Calculated properties

| Compound | Symmetry | Case | Theory | Remark | Theoretical E_g [eV] |
|---|---|---|---|---|---|
| rhombohedral SnPbSe₂ | #166 | - | HSE06@PBE | doubtful: the step to a band edge, which was taken from another method's bands, may not hold here | 0.0 |
| monoclinic SnGeSb₂Te₅ | #8 | (010) facet, 6.2 Å film | GGA-PBEsol | - | 0.7 |
| GaCsS₂-mC16 | #15 | (001) facet, 11.1 Å film | HSE06 hybrid DFT | - | 3.7 |
| monoclinic CdMg₂C₃N₆ | #12 | - | PBE0@PBE | - | 4.9 |